DFT results

At the r2SCAN level, ordered Sn₀.₅Ge₁.₅C (space group Cm) (under 8 GPa pressure) shows a lattice constant a of 11.73 Å, a lattice constant b of 3.250 Å, a lattice constant c of 5.273 Å, a density of 6.489 g/cm³, a mean distance to the nearest neighbour of 1.872 Å and a shortest distance from Ge to its first shell of neighbours of 1.981 Å.